Simulation summary

Formula & Space group & System & Method & Nearest-neighbour Re–N distance, charge state +3 [Å] & Displacement of Re from the lattice site in charge state +3 [Å] & Nearest-neighbour Re–N distance, charge state +2 [Å] & Displacement of Re from the lattice site in charge state +2 [Å] & Nearest-neighbour Re–N distance, charge state +1 [Å] & Displacement of Re from the lattice site in charge state +1 [Å] \\
\hline
Si2CN4 & Aea2 & Re on C's site & HSE06 & 1.68 & 2.07 & 1.70 & 1.06 & 1.71 & 1.11 \\